First-principles data

formula & symmetry & theory & result \\
\hline
Ti$_5$VRu$_6$ & Immm, #71 & r²SCAN & colour CIELAB (L*) 82; colour CIELAB (a*) 0.00; colour CIELAB (b*) -2; colour CIELAB (C*) 2 \\
HfTa$_2$Mo & P4/mmm, #123 & r²SCAN & volume 18.4 Å³ per atom \\